Calculated properties

Compound	Symmetry	Theory	Remark	Mixing enthalpy with respect to C2/m Al2O3 and C2/m V2O3 [meV per atom]
AlVO3	C2/m, no. 12	r2SCAN meta-GGA	doubtful: the cell and its end members may not have kept one structure	-28.68